First-principles data

BeAl2Se4 in Pnma / r²SCAN+rVV10 / formation energy -0.94 eV/atom
Cs3BiTe3 in Cmce, spin-paired calculation / r²SCAN+rVV10 / density 4.55 g/cm³ / cohesive energy 2.72 eV/atom
TlTe2O6 in C2/m / r2SCAN / magnetic moment 0.00 μB/atom
Zn2GaO2N in Cmc21 / HSE06 / volume 11.7 Å³/atom
Na7Ca2Pd in Cmcm / r2SCAN / bulk modulus 11 GPa
ScSnS3 in R-3 / r²SCAN+rVV10 / density 3.54 g/cm³ / energy above competing phases 82 meV/atom / cohesive energy 4.67 eV/atom
CrMnSi4 in P6222 / r2SCAN / formation energy -0.18 eV/atom
Si4BC4P in R3m / r2SCAN / shear modulus 196 GPa / Young's modulus 449 GPa